Calculated properties

Compound, Symmetry, Theory, Result, measured
KMnCr2O8, "P-1, triclinic", r2SCAN+U shifted to the HSE06 gap, long-wavelength refractive index 2.09; high-frequency dielectric constant ε∞ 4.38; index of refraction at 589 nm 2.22; Δn (long-wavelength limit) 0.099; birefringence at a wavelength of 589 nm 0.173; direct absorption onset at α = 1 μm⁻¹ 2.66 eV, -
CsRb3Hg2Pb2, "Pm, monoclinic", r2SCAN shifted to the HSE06 gap+SOC, long-wavelength refractive index 3.58; high-frequency dielectric constant ε∞ 12.8; index of refraction at 589 nm 2.88; Δn (long-wavelength limit) 0.878; birefringence at a wavelength of 589 nm 1.252; direct absorption onset at α = 1 μm⁻¹ 0.74 eV, -
C6H18AsCl2NSi2, P-1, r2SCAN+rVV10 shifted to the HSE06 gap, long-wavelength refractive index 1.66; high-frequency dielectric constant ε∞ 2.77; index of refraction at 589 nm 1.69; Δn (long-wavelength limit) 0.067; birefringence at a wavelength of 589 nm 0.077; Abbe number Vd 37, -
leucophane (NaCaBeSi2O6F), -, r2SCAN shifted to the HSE06 gap, long-wavelength refractive index 1.58; high-frequency dielectric constant ε∞ 2.49; index of refraction at 589 nm 1.59; Δn (long-wavelength limit) 0.006; birefringence at a wavelength of 589 nm 0.006; Abbe number Vd 81, "refractive index 1.595 (leucophanite, at 589 nm, single listed value), size of the birefringence 0.027 (leucophanite, single crystal, at 589 nm)"
NiSbO2, "C2221, orthorhombic", r2SCAN+U shifted to the HSE06 gap, long-wavelength refractive index 3.02; high-frequency dielectric constant ε∞ 9.15; index of refraction at 589 nm 2.92; Δn (long-wavelength limit) 1.089; birefringence at a wavelength of 589 nm 0.573; direct absorption onset at α = 1 μm⁻¹ 0.84 eV, -
KBiGeO4, "P21/m, monoclinic", r2SCAN shifted to the HSE06 gap, long-wavelength refractive index 1.84; high-frequency dielectric constant ε∞ 3.37; index of refraction at 589 nm 1.88; Δn (long-wavelength limit) 0.054; birefringence at a wavelength of 589 nm 0.062; Abbe number Vd 26, -
BaSn2Te3, "C2/c, monoclinic", r2SCAN+rVV10 shifted to the HSE06 gap, long-wavelength refractive index 3.76; high-frequency dielectric constant ε∞ 14.1; index of refraction at 589 nm 4.96; Δn (long-wavelength limit) 0.301; birefringence at a wavelength of 589 nm 1.452; direct absorption onset at α = 1 μm⁻¹ 1.39 eV, -
KSc(SO4)2, "P-3m1, trigonal", r2SCAN shifted to the HSE06 gap, long-wavelength refractive index 1.58; high-frequency dielectric constant ε∞ 2.49; index of refraction at 589 nm 1.59; Δn (long-wavelength limit) 0.011; birefringence at a wavelength of 589 nm 0.011; Abbe number Vd 56, "KSc(SO4)2 (phase not stated): refractive index 1.528 (single crystal, at 589 nm, in the basal plane, crystals regarded as uniaxial positive)"
BaLaCuSe3, "Cmcm, orthorhombic", r2SCAN+rVV10 shifted to the HSE06 gap, long-wavelength refractive index 2.54; high-frequency dielectric constant ε∞ 6.43; index of refraction at 589 nm 2.75; Δn (long-wavelength limit) 0.087; birefringence at a wavelength of 589 nm 0.091; direct absorption onset at α = 1 μm⁻¹ 2.47 eV, -
CaEu3Nb2O9, "P-3m1, trigonal", r2SCAN shifted to the HSE06 gap, long-wavelength refractive index 2.26; high-frequency dielectric constant ε∞ 5.12; index of refraction at 589 nm 2.63; Δn (long-wavelength limit) 0.147; birefringence at a wavelength of 589 nm 0.193; direct absorption onset at α = 1 μm⁻¹ 1.72 eV, -
CsAgPS3, "C2/m, monoclinic", r2SCAN+rVV10 shifted to the HSE06 gap, long-wavelength refractive index 2.15; high-frequency dielectric constant ε∞ 4.63; index of refraction at 589 nm 2.24; Δn (long-wavelength limit) 0.065; birefringence at a wavelength of 589 nm 0.076; Abbe number Vd 16, -
CaYAuS3, "Cmcm, orthorhombic", r2SCAN shifted to the HSE06 gap, long-wavelength refractive index 2.60; high-frequency dielectric constant ε∞ 6.76; index of refraction at 589 nm 2.81; Δn (long-wavelength limit) 0.005; birefringence at a wavelength of 589 nm 0.015; direct absorption onset at α = 1 μm⁻¹ 2.60 eV, -
C10H18Cu2N4O10, "P-1, triclinic", r2SCAN+rVV10 shifted to the HSE06 gap, long-wavelength refractive index 1.68; high-frequency dielectric constant ε∞ 2.83; index of refraction at 589 nm 1.71; Δn (long-wavelength limit) 0.203; birefringence at a wavelength of 589 nm 0.226; Abbe number Vd 32, -
Na8As2Po, "Immm, orthorhombic", r2SCAN+rVV10 shifted to the HSE06 gap, long-wavelength refractive index 2.69; high-frequency dielectric constant ε∞ 7.23; index of refraction at 589 nm 3.01; Δn (long-wavelength limit) 0.104; birefringence at a wavelength of 589 nm 0.115; direct absorption onset at α = 1 μm⁻¹ 0.94 eV, -
NaMnBrCl2, Cmcm, r2SCAN+U shifted to the HSE06 gap, long-wavelength refractive index 1.80; high-frequency dielectric constant ε∞ 3.23; index of refraction at 589 nm 1.83; Δn (long-wavelength limit) 0.038; birefringence at a wavelength of 589 nm 0.045; Abbe number Vd 36, -
Rb2K2CdAs2, R-3m, r2SCAN+rVV10 shifted to the HSE06 gap, long-wavelength refractive index 2.32; high-frequency dielectric constant ε∞ 5.38; index of refraction at 589 nm 2.89; Δn (long-wavelength limit) 0.575; birefringence at a wavelength of 589 nm 1.086; direct absorption onset at α = 1 μm⁻¹ 1.91 eV, -
C6H6ClN3O2, "Pc, monoclinic", r2SCAN+rVV10 shifted to the HSE06 gap, long-wavelength refractive index 1.78; high-frequency dielectric constant ε∞ 3.17; index of refraction at 589 nm 1.83; Δn (long-wavelength limit) 0.453; birefringence at a wavelength of 589 nm 0.510; Abbe number Vd 22, -
CeTh3S8, "I4/mmm, tetragonal", r2SCAN shifted to the HSE06 gap, long-wavelength refractive index 2.80; high-frequency dielectric constant ε∞ 7.82; index of refraction at 589 nm 3.66; Δn (long-wavelength limit) 0.008; birefringence at a wavelength of 589 nm 0.053; direct absorption onset at α = 1 μm⁻¹ 1.94 eV, -
Ca2WO5, Pnma, r2SCAN shifted to the HSE06 gap, long-wavelength refractive index 2.08; high-frequency dielectric constant ε∞ 4.32; index of refraction at 589 nm 2.14; Δn (long-wavelength limit) 0.008; birefringence at a wavelength of 589 nm 0.012; Abbe number Vd 25, -
BiIn2GaS6, P21/m, r2SCAN+rVV10 shifted to the HSE06 gap, long-wavelength refractive index 2.70; high-frequency dielectric constant ε∞ 7.30; index of refraction at 589 nm 2.93; Δn (long-wavelength limit) 0.085; birefringence at a wavelength of 589 nm 0.103; Abbe number Vd 9.0, -
C10H8N4, "P-1, triclinic", r2SCAN+rVV10 shifted to the HSE06 gap, long-wavelength refractive index 1.86; high-frequency dielectric constant ε∞ 3.47; index of refraction at 589 nm 1.94; Δn (long-wavelength limit) 0.657; birefringence at a wavelength of 589 nm 0.780; Abbe number Vd 14, -
KCu2Mg2V3O12, "C2/c, monoclinic", r2SCAN shifted to the HSE06 gap, long-wavelength refractive index 1.96; high-frequency dielectric constant ε∞ 3.83; index of refraction at 589 nm 2.01; Δn (long-wavelength limit) 0.110; birefringence at a wavelength of 589 nm 0.125; Abbe number Vd 27, -
CsCdVCl6, C2, r2SCAN+U+rVV10 shifted to the HSE06 gap, long-wavelength refractive index 1.70; high-frequency dielectric constant ε∞ 2.87; index of refraction at 589 nm 1.73; Δn (long-wavelength limit) 0.019; birefringence at a wavelength of 589 nm 0.023; Abbe number Vd 29, -
BaLaCoTaO6, Cm, r2SCAN+U shifted to the HSE06 gap, long-wavelength refractive index 2.12; high-frequency dielectric constant ε∞ 4.48; index of refraction at 589 nm 2.17; Δn (long-wavelength limit) 0.022; birefringence at a wavelength of 589 nm 0.022; Abbe number Vd 32, -
K2Ca2NpO6, "C2/m, monoclinic", r2SCAN shifted to the HSE06 gap, long-wavelength refractive index 1.77; high-frequency dielectric constant ε∞ 3.12; index of refraction at 589 nm 1.80; Δn (long-wavelength limit) 0.095; birefringence at a wavelength of 589 nm 0.103; Abbe number Vd 37, -
KNaGdNbO5, "P4/nmm, tetragonal", r2SCAN shifted to the HSE06 gap, long-wavelength refractive index 1.88; high-frequency dielectric constant ε∞ 3.52; index of refraction at 589 nm 1.91; Δn (long-wavelength limit) 0.014; birefringence at a wavelength of 589 nm 0.017; Abbe number Vd 39, -
C12H16F6N2O4V2, "P-1, triclinic", r2SCAN+rVV10 shifted to the HSE06 gap, long-wavelength refractive index 1.72; high-frequency dielectric constant ε∞ 2.98; index of refraction at 589 nm 1.76; Δn (long-wavelength limit) 0.418; birefringence at a wavelength of 589 nm 0.473; Abbe number Vd 24, -
Ca2ScTaN4, P2/m, r2SCAN shifted to the HSE06 gap, long-wavelength refractive index 2.87; high-frequency dielectric constant ε∞ 8.22; index of refraction at 589 nm 3.53; Δn (long-wavelength limit) 0.204; birefringence at a wavelength of 589 nm 0.339; direct absorption onset at α = 1 μm⁻¹ 1.98 eV, -
NaPdAuO4, Imma, r2SCAN shifted to the HSE06 gap, long-wavelength refractive index 2.61; high-frequency dielectric constant ε∞ 6.83; index of refraction at 589 nm 2.73; Δn (long-wavelength limit) 0.364; birefringence at a wavelength of 589 nm 0.519; direct absorption onset at α = 1 μm⁻¹ 1.47 eV, -
CeAcN2I, "P21/m, monoclinic", r2SCAN+rVV10 shifted to the HSE06 gap, long-wavelength refractive index 2.38; high-frequency dielectric constant ε∞ 5.64; index of refraction at 589 nm 2.54; Δn (long-wavelength limit) 0.196; birefringence at a wavelength of 589 nm 0.244; Abbe number Vd 8.6, -
NiSc2NpO8, "C2/m, monoclinic", r2SCAN+U shifted to the HSE06 gap, long-wavelength refractive index 2.35; high-frequency dielectric constant ε∞ 5.52; index of refraction at 589 nm 2.56; Δn (long-wavelength limit) 0.300; birefringence at a wavelength of 589 nm 0.286; direct absorption onset at α = 1 μm⁻¹ 2.19 eV, -
Fe2SnCl8, "C2/m, monoclinic", r2SCAN+U+rVV10 shifted to the HSE06 gap, long-wavelength refractive index 2.00; high-frequency dielectric constant ε∞ 3.99; index of refraction at 589 nm 2.21; Δn (long-wavelength limit) 0.261; birefringence at a wavelength of 589 nm 0.531; direct absorption onset at α = 1 μm⁻¹ 2.45 eV, -